Simulation summary

GeBO3 in P2_1/c by HSE06 → net moment 0.00 μB per atom
NiCuSi in P6_3/mmc, (11-20) surface, non-spin-polarized by r2SCAN → surface energy 1.33 J/m²
CaY4ReIr2AlH24 in P3m1, (10-11) surface by r2SCAN → surface energy 0.69 J/m²
AlBO3 (aluminium orthoborate) in P2_1/c, (22-1) surface by r2SCAN → surface energy 1.24 J/m²
LuSbTe3 in R-3m, temperature: 600, bands: hse06, carriers: holes, doping: 19 by r2SCAN's bands fitted to HSE06's (with spin-orbit coupling) → band gap of the bands used, in HSE06 with spin-orbit coupling 0.49 eV
ZnAl2SnN4 in P-42m, temperature: 300, grain: 20 by Boltzmann equation in PET-MAD, on a structure that the potential relaxed and DFT didn't → mean lattice thermal conductivity at 300 K by the Boltzmann equation in a learned potential 76.85 W/(m K), lattice thermal conductivity in its best direction at 300 K by the Boltzmann equation in a learned potential 82.22 W/(m K), lattice thermal conductivity in its worst direction at 300 K by the Boltzmann equation in a learned potential 66.11 W/(m K), ratio of the best direction's lattice thermal conductivity to the worst's at 300 K by the Boltzmann equation in a learned potential 1.24, mean lattice thermal conductivity with one isotope of each element at 300 K by the Boltzmann equation in a learned potential 85.52 W/(m K), mean width of the phonons, as a share of their frequency, at 300 K by the Boltzmann equation in a learned potential 0.48 %
Cu3TaTe3Se in R3m, temperature: 300 by Boltzmann equation in PET-MAD, on a structure that the potential relaxed and DFT didn't → share of the lattice thermal conductivity that is tunnelling between modes at 300 K by the Boltzmann equation in a learned potential 1.12 %, share of the heat-carrying phonons' scattering that is by four-phonon collisions at 300 K by the Boltzmann equation in a learned potential 10.7 %, free path beyond which half of the heat is carried at 300 K by the Boltzmann equation in a learned potential 121.3 nm, lattice thermal conductivity along a at 300 K by the Boltzmann equation in a learned potential 5.07 W/(m K), lattice thermal conductivity along b at 300 K by the Boltzmann equation in a learned potential 5.07 W/(m K), lattice thermal conductivity along c at 300 K by the Boltzmann equation in a learned potential 5.64 W/(m K)
Zn2PtO4 in Imma by HSE06's gap, shifted by Allen-Heine-Cardona theory (r2SCAN) and a learned potential's expansion (of a structure that only it relaxed) → band gap at 300 K, with r2SCAN's phonons 2.07 eV
Sr2C3 in I-43d, (321) surface by PBEsol → surface energy 0.73 J/m²
Ga3Se2S in C2/m by HSE06+D3 → calculated least direct gap 2.70 eV, density 4.79 g/cm³, energy above competing phases 29 meV/atom
VMoH4 in P4/mmm by r2SCAN → energy of formation -0.12 eV per atom
AlGe2 in Pmma by r2SCAN → spin polarisation of the current, negative for the minority spin 0.00 %, lowest plasma frequency of any direction 0.28 eV, highest plasma frequency of any direction 5.15 eV, resistivity times mean free path 29.6 10⁻¹⁶ Ω m², resistivity times mean free path, along the best axis 18.2 10⁻¹⁶ Ω m², root-mean-square Fermi velocity 8.55 10⁵ m/s
CoIrSi4 in I4_1/amd by PBEsol → density 7.30 g/cm³, energy above competing phases 39 meV/atom, states at Fermi level 0.34 per eV per atom
YAgMgTe3 in R3m, temperature: 300 by Boltzmann equation in r2SCAN → mean lattice thermal conductivity at 300 K by the Boltzmann equation in r2SCAN 1.33 W/(m K), lattice thermal conductivity in its worst direction at 300 K by the Boltzmann equation in r2SCAN 0.97 W/(m K), ratio of the best direction's lattice thermal conductivity to the worst's at 300 K by the Boltzmann equation in r2SCAN 1.56, mean width of the phonons, as a share of their frequency, at 300 K by the Boltzmann equation in r2SCAN 6.51 %, share of the lattice thermal conductivity that is tunnelling between modes at 300 K by the Boltzmann equation in r2SCAN 8.54 %
ScSbO4 in P2_1/c by r2SCAN → energy of formation -2.56 eV per atom
ZnGeN2 (zinc germanium dinitride) in Pmc2_1 by G₀W₀@r2SCAN (with r2SCAN's spin-orbit coupling added) → calculated least direct gap by G0W0 with spin-orbit coupling 2.93 eV, calculated excess of the least direct gap over the band gap by G0W0 with spin-orbit coupling 0.00 eV
Hf4TeS in P-3m1, no spin by r2SCAN → energy of formation -0.81 eV per atom
ReRuOsB6 in Ama2, (010) surface by r2SCAN → surface energy 2.80 J/m²
LuPtSn in F-43m, (331) surface by LDA → surface energy 1.43 J/m²
Ca3InO4 in Pm-3m by PBEsol → shear modulus 61 GPa, Young's modulus 157 GPa
SnMoO4 in Pnna by r2SCAN → bulk modulus 66 GPa
Y2MgZrS6 in P2_1/c by r2SCAN+rVV10 → bulk modulus 79 GPa
Ti2SeS3 in P-3m1 by r2SCAN+rVV10 → shear modulus 28 GPa, Young's modulus 69 GPa
Zn4CoFe2GaSn4N12 in C2 by r2SCAN (remark: the magnetic order is undecided) → net moment 0.25 μB per atom